Calculated properties

Compound  Theory  Free energy change per solute atom on segregation from the bulk to grain boundaries [eV]  Segregation energy at the most favorable site [eV]  Volume change per solute atom [Å^3]
O dissolved in Cu at 800 K  DFT (r2SCAN)  -0.779  -1.21  11.5